DD-RSH-CAM run on CdI2-type hafnium disulphide, Co at an interstitial site (Coᵢ) (remark: this charge state isn't settled) finished: Co–S nearest-neighbour bond length for charge +2 = 2.52 Å, Co–S nearest-neighbour bond length for charge +1 = 2.51 Å